Calculated properties

[PET-OMat-S (machine-learned potential)] Sc5FeAg4 in P4/mmm (remark: without LO-TO splitting): highest zone-center phonon frequency = 292 cm⁻¹
[DFT (PBEsol)] Sc2InSe4Cl in C2/m (remark: without LO-TO splitting): highest zone-center phonon frequency = 233 cm⁻¹
[MACE-MPA-0 (machine-learned potential)] VCu3 in P63/mmc (remark: not the ground state; without LO-TO splitting): highest zone-center phonon frequency = 227 cm⁻¹
[bond-order (force field)] ordered Cd0.5Zn0.5Te in R3m, -1% (0001) biaxial strain (remark: without LO-TO splitting): highest zone-center phonon frequency = 228 cm⁻¹
[MACE-MPA-0 (machine-learned potential)] Ta5Ru in Cmmm (remark: without LO-TO splitting): highest zone-center phonon frequency = 170 cm⁻¹
[MACE-MPA-0 (machine-learned potential)] BaYMn2O6 in P4/mmm (remark: without LO-TO splitting): highest zone-center phonon frequency = 472 cm⁻¹
[r2SCAN+rVV10] Si2H2Cl4 in P21/c, 2 GPa (remark: without LO-TO splitting): highest zone-center phonon frequency = 2317 cm⁻¹
[MACE-MPA-0 (machine-learned potential)] La2PdCuO6 in R-3 (remark: without LO-TO splitting): highest zone-center phonon frequency = 498 cm⁻¹